Calculated properties

Task: estimate the r²SCAN result for the (101) surface plane of CuMgZr4 (P4/mmm) (12.1 Å slab).
Answer: E_surf 1.82 J m-2

Q: What does r2SCAN+D3(BJ)-ATM give for the (100) surface of BaH2TeO2F4 (Pmn21) (12.3 Å film)?
A: The E_surf is 0.30 J m-2.

Task: estimate the SevenNet-0 (machine-learned potential) result for the (100) surface of PuOF (P4/nmm) (7.8 Å film).
Answer: E_surf 0.66 J m-2

Task: estimate the HSE06 result for the (10-10) surface plane of Ga2LaNi2Sc (P-3m1) (11.0 Å slab) (remark: doubtful: it includes the strain energy of another functional's geometry).
Answer: E_surf 1.62 J m-2